rVV10 predicts that Ti3TaSe6Te2 (space group P2/m) has a softest optical mode frequency at q = 0 (negative if unstable) of -53.69 1/cm. HISS predicts that C4Fe4LaY3 (space group I4mm, no. 107) has an atomic volume of 15.4 Å3/atom.